{"compound": "AlAsGa2P2", "space_group": "No. 156", "method": "PET-OMat-S (machine-learned potential)", "formation enthalpy [eV per atom]": -0.44}
{"compound": "Co4GeSi", "space_group": "No. 26", "system": "spins ferromagnetic", "method": "DFT-r2SCAN", "remark": "doubtful: it includes the strain energy of another functional's geometry", "formation enthalpy [eV per atom]": -0.18}
{"compound": "Al2NbRu3", "space_group": "No. 123", "method": "DFT-PBEsol", "formation enthalpy [eV per atom]": -0.59}
{"compound": "CuIn3S3Te2", "space_group": "No. 189", "method": "DFT (LDA)", "formation enthalpy [eV per atom]": -0.17}
{"compound": "Al2AsP", "space_group": "P-6m2", "method": "DFT (LDA)", "remark": "doubtful: it includes the strain energy of another functional's geometry", "formation enthalpy [eV per atom]": 0.04}
{"compound": "Ag2PdSn", "space_group": "No. 25", "method": "PW91", "formation enthalpy [eV per atom]": -0.16}
{"compound": "CrNd2O6V", "space_group": "No. 123", "method": "DFT-PBE", "formation enthalpy [eV per atom]": -2.74}
{"compound": "C2SiTi", "space_group": "No. 186", "method": "AM05+SOC", "remark": "doubtful: it includes the strain energy of another functional's geometry", "formation enthalpy [eV per atom]": -0.06}
{"compound": "GaInN2", "space_group": "No. 187", "method": "PET-OMAD-S (machine-learned potential)", "formation enthalpy [eV per atom]": -0.01}
{"compound": "AsO7VZn2", "space_group": "No. 12", "system": "C2/m order with 100% unlike pairs", "method": "DFT-r2SCAN", "remark": "doubtful: it includes the strain energy of another functional's geometry", "formation enthalpy [eV per atom]": -1.87}
{"compound": "Ga5AlN5P", "space_group": "P3m1", "method": "PBEsol+D3(BJ)", "remark": "doubtful: it includes the strain energy of another functional's geometry", "formation enthalpy [eV per atom]": -0.56}
{"compound": "Mn2AlB2 MAB phase", "space_group": "Cmmm", "method": "MACE-MPA-0 (machine-learned potential)", "formation enthalpy [eV per atom]": -0.51}
{"compound": "BC3CoSc3", "space_group": "No. 8", "method": "DFT-r2SCAN", "remark": "doubtful: it includes the strain energy of another functional's geometry", "formation enthalpy [eV per atom]": -0.54}
{"compound": "FeYAsS", "space_group": "P4/nmm", "system": "spins ferromagnetic", "method": "DFT-PBE", "formation enthalpy [eV per atom]": -0.91}
{"compound": "MgFe2P", "space_group": "Pnma", "method": "DFT-PBE", "formation enthalpy [eV per atom]": -0.33}
{"compound": "Li2Zn2AlSb", "space_group": "R3m", "method": "MACE-MPA-0 (machine-learned potential)", "formation enthalpy [eV per atom]": -0.22}